Computed values

| Formula | Space group | System | Method | Remark | Result |
|---|---|---|---|---|---|
| Sc2Co3RhSn2 | No. 69 | - | HSE | - | density of electronic states g(E) within roughly 0.4 eV on either side of the Fermi level 0.269 states/eV per atom; spin polarization near E_F 8.82 %; Hill-averaged shear modulus G_H 69.90 GPa; Hill Young's modulus E_H 171.9 GPa; highest spin moment of any atom 1.471 μ_B; formation energy referenced to the P4/mmm phases of ScCo2Sn and ScRh2Sn -36.65 meV per atom |
| NiAs-type AlAs | - | - | WC | - | density of electronic states g(E) within roughly 0.4 eV on either side of the Fermi level 0.217 states/eV per atom |
| Lu5Tl3 | No. 193 | neutral O interstitial, periodic cell with 32 atoms | AM05 | - | density of electronic states g(E) within roughly 0.4 eV on either side of the Fermi level 0.883 states/eV per atom |
| Hf3Ti3Al2 | No. 47 | - | r²SCAN | - | density of electronic states g(E) within roughly 0.4 eV on either side of the Fermi level 0.937 states/eV per atom |
| Cs2NbClI5 | I4mm | neutral I vacancy (site 2 of 2), 36-atom cell | r²SCAN | - | density of electronic states g(E) within roughly 0.4 eV on either side of the Fermi level 0.787 states/eV per atom |
| SrCa2Pd2 | No. 127 | neutral Sr vacancy, periodic cell with 30 atoms | HSE | - | density of electronic states g(E) within roughly 0.4 eV on either side of the Fermi level 0.398 states/eV per atom |
| Hf5Te4 | No. 87 | La substitutional on Hf (13-fold site), 10% La-doped | r²SCAN | - | density of electronic states g(E) within roughly 0.4 eV on either side of the Fermi level 0.641 states/eV per atom |
| HfPtNiZn | No. 119 | Sc substitutional on Hf, 1 in every 8 substituted | GGA-PBEsol | - | density of electronic states g(E) within roughly 0.4 eV on either side of the Fermi level 0.437 states/eV per atom |
| MoReSn2S8 | No. 1 | - | r²SCAN | - | density of electronic states g(E) within roughly 0.4 eV on either side of the Fermi level 0.276 states/eV per atom |
| Hf2NiAl3 | No. 194 | Zr substitutional on Hf, 1 in every 12 substituted | HSE | - | density of electronic states g(E) within roughly 0.4 eV on either side of the Fermi level 0.610 states/eV per atom |
| MoBiO4 | No. 30 | - | r2SCAN+SOC | - | density of electronic states g(E) within roughly 0.4 eV on either side of the Fermi level 0.169 states/eV per atom; highest spin moment of any atom 0.788 μ_B; magnitude of the largest atomic orbital magnetic moment 0.020 μ_B |
| Ba3Mg2Al7 | No. 12 | Li substitutional on Mg, 1 in every 6 substituted | r²SCAN | - | density of electronic states g(E) within roughly 0.4 eV on either side of the Fermi level 0.416 states/eV per atom |
| rock-salt InSe | Fm-3m | Sc substituting for In, 12.5% Sc | LDA | doubtful: the k-mesh, or the interpolation on it, may be too coarse | density of electronic states g(E) within roughly 0.4 eV on either side of the Fermi level 0.397 states/eV per atom |
| Hf5TiC2N4 | No. 164 | neutral Hf vacancy (site 2 of 3), periodic cell with 36 atoms | HSE | - | density of electronic states g(E) within roughly 0.4 eV on either side of the Fermi level 0.155 states/eV per atom |
| CaIr2Sn2 | P4/nmm | neutral Ir-on-Sn antisite (4-fold site), 30-atom cell | LDA | - | density of electronic states g(E) within roughly 0.4 eV on either side of the Fermi level 0.530 states/eV per atom |
| Ti2RuNiGe2 | No. 31 | - | vdW-DF2 | - | density of electronic states g(E) within roughly 0.4 eV on either side of the Fermi level 0.697 states/eV per atom |